According to ωB97M-V//ωB97X-D3(BJ), the reaction Mo(PF3)2⁺(g) → Mo(PF3)(g) + PF3⁺(g) (remark: not checked against measurements; a ground state's spin is unsure) has a 0 K dissociation energy of 6.22 eV. According to ωB97M-V//ωB97X-D3(BJ), the gas-phase dissociation AlMe2(nBu)⁺ → AlMe2 + nBu⁺ (rearranged) (remark: not checked against measurements) has a 0 K dissociation energy of 2.27 eV.